Simulation summary

With HSE06-D3//r2SCAN+rVV10, we obtain for dicobalt hexacarbonyl tert-butylacetylene adsorbed on α-cristobalite SiO2(101) with 2.4 OSiMe3 and 2.4 OH per nm² (coverage 0.61 per nm², intact) (remark: not checked against measurements; one of several forms of this termination) an adsorption energy (negative if bound) of -0.68 eV.